With harmonic transition-state theory on optB88-vdW//rev-vdW-DF2, we obtain for the reaction Ni(CH2CHCH2)(Cp)* → Ni(CH2CHCH2)* + (Cp)* on Ni/Si-terminated NiSi(111) precovered with 2.6 Si per nm² (1.16 nm² cell) (remark: the same calculation in rev-vdW-DF2 missed its lab check on clean surfaces' barriers; DFT didn't follow the whole path; may be too fast, as any rise to the separated fragments isn't counted) a log10(k1/s⁻¹), forward step, T = 200 °C of 4.4, a log10(k1/s⁻¹), forward step, T = 300 °C of 5.9 and a log10(k1/s⁻¹), forward step, T = 400 °C of 7.1.
Calculations on cyclo[CCH2CH2CHCHCH2CH2CH]* → cyclo[CCH2CHCHCHCH2CH2CH]* + H* on Al/Cu-terminated θ-CuAl2(101) with harmonic transition-state theory on rev-vdW-DF2 (remark: this method missed its lab check on barriers) yield a log10(k1/s⁻¹), forward step, T = 200 °C of 3.9, a log10(k1/s⁻¹), forward step, T = 300 °C of 5.3, a log10(k1/s⁻¹), forward step, T = 400 °C of 6.3 and a common logarithm of the rate constant of the back reaction in s⁻¹ per site, at 300 °C and unit coverages of 5.5.
Calculations on the reaction Ir(MeCp)(chd)* + O* → Ir(chd)* + cyclo[C(CH3)(O)CHCHCHCH]* on Ir(211) (chd: 1,3-cyclohexadiene) with harmonic transition-state theory on rev-vdW-DF2 (remark: this method missed its lab check on barriers; an adsorbate's ring lies on the surface, and has nearly left its metal; the saddle is only one stage's, and another may be higher; a much lower path may exist; DFT didn't follow the whole path) yield a lg(kf/s⁻¹) at 200 °C, site-normalised, unit coverages of -28.1, a lg(kf/s⁻¹) at 300 °C, site-normalised, unit coverages of -20.8 and a lg(kf/s⁻¹) at 400 °C, site-normalised, unit coverages of -15.6.
With harmonic transition-state theory on rev-vdW-DF2, we obtain for the bond-breaking step that turns adsorbed Ru(C2H5)F4 into adsorbed Ru(C2H4)F4 plus hydrogen adatom on Al/Ru-terminated RuAl(110) (remark: this method missed its lab check on barriers) a log10(k1/s⁻¹), forward step, T = 200 °C of 2.9, a log10(k1/s⁻¹), forward step, T = 300 °C of 4.6, a log10(k1/s⁻¹), forward step, T = 400 °C of 5.8 and a common logarithm of the rate constant of the back reaction in s⁻¹ per site, at 300 °C and unit coverages of 0.8.
With harmonic transition-state theory on RPBE//rev-vdW-DF2, we obtain for the reaction Ru(acac)2(CO)2* → Ru(CH3C(O)CHC(CH2)O)(acac)(CO)2* + H* on Ru(0001) precovered with 12.6 Si per nm² (1.59 nm² cell, acac: acetylacetonate) (remark: the surface itself rearranges; an adsorbed state may be short-lived; the layer has a lower arrangement that the search missed; the search may have missed a lower arrangement of the layer; DFT didn't follow the whole path; may be too fast, as any rise to the separated fragments isn't counted; the reactant is unbound in this method, so this means little) a log10(k1/s⁻¹), forward step, T = 200 °C of -7.6 and a log10(k1/s⁻¹), forward step, T = 300 °C of -4.4.
Calculations on the reaction Al(CH3)3* → Al(CH3)2* + CH3* on Rh(111) precovered with 1.3 hfac per nm² (1.57 nm² cell, hfac: hexafluoroacetylacetonate) with harmonic transition-state theory on r2SCAN+rVV10//rev-vdW-DF2 (remark: the same calculation in rev-vdW-DF2 missed its lab check on clean surfaces' barriers; an adsorbed state may be short-lived; the slab's lower magnetic state isn't used; may be too fast, as any rise to the separated fragments isn't counted) yield a log10(k1/s⁻¹), forward step, T = 200 °C of 10.5, a log10(k1/s⁻¹), forward step, T = 300 °C of 10.9 and a log10(k1/s⁻¹), forward step, T = 400 °C of 11.2.
With harmonic transition-state theory on r2SCAN+rVV10//rev-vdW-DF2, we obtain for the reaction Mo(CH2CHCH2)Cp(CO)2* + O* → Mo(CH2CHCH)Cp(CO)2* + OH* on Mo(110) precovered with 4.6 O per nm² (slab cell with a surface area of 1.75 nm²) (remark: the same calculation in rev-vdW-DF2 missed its lab check on clean surfaces' barriers; may be too fast, as any rise to the separated fragments isn't counted) a lg(kf/s⁻¹) at 200 °C, site-normalised, unit coverages of -3.1, a lg(kf/s⁻¹) at 300 °C, site-normalised, unit coverages of -0.3 and a lg(kf/s⁻¹) at 400 °C, site-normalised, unit coverages of 1.7.
With harmonic transition-state theory on rev-vdW-DF2, we obtain for the reaction Ni(CH2CHCH2)(Cp)* → Ni(CH2CHCH2)* + (Cp)* on Al/Ni-terminated NiAl(110) precovered with 10.7 H per nm² (0.94 nm² cell) (remark: this method missed its lab check on clean surfaces' barriers; a lower path may have been missed; DFT didn't follow the whole path; may be too fast, as any rise to the separated fragments isn't counted) a log10(k1/s⁻¹), forward step, T = 200 °C of 3.4, a log10(k1/s⁻¹), forward step, T = 300 °C of 5.0, a log10(k1/s⁻¹), forward step, T = 400 °C of 6.1 and a log10 of the unblocked reaction probability per gas-surface encounter at 300 °C (no blocking by the layer) of -7.3.